Calculated properties

BeB4O6(OH)2 in P2_1, #4; r2SCAN; density: 2.87 g/cm³; energy above competing phases: 24 meV/atom; cohesive energy: 6.04 eV/atom
Y2Zn2O5 in Pnma, #62; r2SCAN; density: 5.69 g/cm³; energy above competing phases: 101 meV/atom; cohesive energy: 5.60 eV/atom
Ca2InGaON2 in Pnma, #62; r2SCAN; density: 5.02 g/cm³; cohesive energy: 4.41 eV/atom
Ga8Si in P4_2/n, #86; r2SCAN; density: 5.66 g/cm³; energy above competing phases: 133 meV/atom; cohesive energy: 2.91 eV/atom; states at Fermi level: 0.23 per eV per atom
Ti2Ga2N in P-3m1, #164; r2SCAN; density: 6.10 g/cm³; energy above competing phases: 118 meV/atom; cohesive energy: 4.93 eV/atom; states at Fermi level: 0.42 per eV per atom
La7B in C2/m, #12; r2SCAN; density: 5.97 g/cm³; cohesive energy: 4.29 eV/atom; states at Fermi level: 0.92 per eV per atom
RuIrSe4 in Pmn2_1, #31; r²SCAN+rVV10; density: 8.92 g/cm³; energy above competing phases: 11 meV/atom; cohesive energy: 4.65 eV/atom
BiCu(CO3)2 in P2_1/c, #14; r²SCAN+rVV10; density: 5.28 g/cm³; energy above competing phases: 77 meV/atom; cohesive energy: 5.16 eV/atom
ZrSnN2 in R3m, #160; r²SCAN+rVV10; density: 6.25 g/cm³; energy above competing phases: 284 meV/atom; cohesive energy: 5.58 eV/atom
AlSi2Bi in C2/m, #12; r²SCAN+rVV10; density: 5.25 g/cm³; energy above competing phases: 90 meV/atom; cohesive energy: 3.89 eV/atom; states at Fermi level: 0.22 per eV per atom
RhOSe in P-3, #147; r²SCAN+rVV10; density: 6.94 g/cm³; energy above competing phases: 186 meV/atom; cohesive energy: 4.37 eV/atom; states at Fermi level: 0.77 per eV per atom
Bi4Te5 in P-3m1, #164; r²SCAN+rVV10; density: 7.97 g/cm³; energy above competing phases: 97 meV/atom; cohesive energy: 2.68 eV/atom; states at Fermi level: 0.54 per eV per atom
Mg3Mn2H16 in P-4; r2SCAN; density: 2.14 g/cm³; energy above competing phases: 70 meV/atom; cohesive energy: 2.42 eV/atom
Na2NiSiO4 in P2/m, #10; r2SCAN; density: 4.29 g/cm³; energy above competing phases: 156 meV/atom; cohesive energy: 4.91 eV/atom
MgAlPO in P2, #3; r²SCAN+rVV10; density: 2.67 g/cm³; cohesive energy: 4.74 eV/atom
SrSn2Se5 in P6_3/mcm, #193; r2SCAN; density: 5.16 g/cm³; energy above competing phases: 294 meV/atom; cohesive energy: 3.24 eV/atom; states at Fermi level: 0.58 per eV per atom